Compound; Space group; System; Theory; Work function [eV]
(100)-oriented Zr4GaSi surface; #97; outermost layer 2 Zr, subsurface GaSi; r²SCAN; 2.84